Calculated properties

DFT (r2SCAN) run on NaScIn2F6 (Fm-3m) finished: density = 4.34 g cm⁻³, atomization energy per atom = 4.52 eV atom⁻¹
DFT (PBE) run on C15 SrPd2, (111)-oriented surface, terminated at a different atomic plane finished: specific surface energy = 0.9 J/m^2
DFT (r2SCAN) run on Ba2(CO3)(TeO3) (Pm) finished: theoretical band-gap energy = 4.2 eV
DFT (r2SCAN) run on CaSi2CN2 (P2_1) finished: net magnetic moment μ = 0.0 μB per atom
DFT (r2SCAN) run on Zr5FeSn3 (P6_3/mcm) finished: heat of formation = -0.5 eV atom⁻¹
DFT (r2SCAN) run on LiNi2FeO4 (I4/mmm) finished: maximum local magnetic moment = 3.84 μ_B, μ0M = 0.00 T, energy advantage of parallel spin alignment over the best alternative arrangement = -182 meV per magnetic atom
r2SCAN+rVV10 run on GdBrF2 (R-3m) finished: heat of formation = -3.7 eV atom⁻¹
r2SCAN+rVV10 run on Li4CrSe2Br3 (P-3m1) finished: volume per atom = 19 Å3/atom